DFT results

GeTe, sheet by rev-vdW-DF2 → VBM depth below vacuum 4.47 eV
GaSe, sheet by LAK → VBM depth below vacuum 6.04 eV
SnMgO$_2$, sheet, in-plane strain: +1%, biaxial by r2SCAN → VBM depth below vacuum 5.41 eV
AlGa$_5$Se$_6$, sheet, in-plane strain: -0.75%, biaxial by PBE (remark: doubtful) → VBM depth below vacuum 5.80 eV
GaN, sheet by PBE → VBM depth below vacuum 5.29 eV
GeSb$_2$Te$_4$, sheet by LAK → VBM depth below vacuum 5.02 eV
Mn$_2$AsPS$_6$, sheet by PBEsol (remark: doubtful) → VBM depth below vacuum 4.86 eV
MoSSe, sheet by PBE (remark: doubtful) → VBM depth below vacuum 5.25 eV
NaSbSeTe, sheet, +2.4% uniaxial strain along a shortest lattice vector, other dimensions held by PBEsol → VBM depth below vacuum 4.94 eV
WSeTe, sheet by PBEsol → VBM depth below vacuum 4.86 eV
HfPtSe$_2$Te$_2$, sheet, in-plane strain: +0.75%, biaxial by LDA (remark: doubtful) → VBM depth below vacuum 5.01 eV
In$_5$GaTe$_6$, sheet by r2SCAN → VBM depth below vacuum 5.60 eV
SnGeSe$_2$, sheet, +3.2% in-plane uniaxial strain perpendicular to the shortest lattice vector, other dimensions fixed by PBE (remark: doubtful) → VBM depth below vacuum 4.51 eV
HfS$_2$, sheet by PBE → VBM depth below vacuum 6.40 eV
ZrTiSe$_4$, sheet, in-plane strain: +1.6%, biaxial by r2SCAN → VBM depth below vacuum 5.83 eV
HfSeTe, sheet, in-plane strain: +4.8%, biaxial by LDA (remark: doubtful) → VBM depth below vacuum 5.18 eV